transition-state theory on optB88-vdW//r2SCAN+rVV10 (no better than guessing on published processes) gives the initial uptake of HfCl4 after the inhibitor butylphosphonic acid (100 Pa; a layer with a one-molecule gap in each cell wherever it stays) on clean Cu(111) vs. amorphous HfO2 with 6.7 OH/nm² (precursor supplied at 10 Pa) (remark: r2SCAN+rVV10 missed its lab check on sticking probabilities; first steps on ideal surfaces, not a film's selectivity; one patch of a glass that a learned potential made; this approach missed its lab check on selectivity; uptake on Cu(111) is rough; uptake on HfO2 may be too high) a decadic logarithm of the uptake rate ratio r(Cu(111))/r(HfO2) at 150 °C of -10.4, a decadic logarithm of the uptake rate ratio r(Cu(111))/r(HfO2) at 250 °C of -9.2 and a decadic logarithm of the uptake rate ratio r(Cu(111))/r(HfO2) at 350 °C of -8.5.